Computed values

According to r2SCAN+rVV10, the band of the bend of SiH bonded to three Si (2 modes per cell) at the reacting site before the step Si-H* + HfCl4 → Si-HfCl3* + HCl on Si(111) with each topmost Si atom capped by a single H (slab model with a cell area of 1.2 nm²) (remark: not checked against measurements; this method's intensities are noisy on Si and Ge, and weak ones by twofold or more) has an infrared intensity (per cell, field normal to the surface) of 0.1 km/mol. At the r2SCAN+rVV10 level, the band of the rock of CH3 bonded to Si (2 modes per cell) at the reacting site after the step O-H* + SiMe2(NMe2)2 → O-SiMe(NMe2)2* + CH4 on OH-terminated α-cristobalite SiO2(101) with 4.9 single Si-OH groups per nm² (slab model with a cell area of 1.6 nm²) (remark: not checked against measurements; the product may have lower forms) shows an infrared intensity (per cell, field normal to the surface) of 18 km/mol. At the DFT (PBEsol) level, the band of the N-H stretch of weakly hydrogen-bonded NH bonded to two Si (mixed with the antisymmetric N-H stretch of NH2 bonded to Hf and Si; one mode per cell) at the reacting site after the step N-H* + Hf(NEtMe)4 → N-Hf(NEtMe)3* + HNEtMe on β-Si3N4(0001) with 6.0 NH2 and 6.0 NH per nm² (1.5 nm² cell) (remark: not checked against measurements; the product may have lower forms; rough, from few k-points) shows an infrared intensity (per cell, summed over both in-plane directions) of 150 km/mol.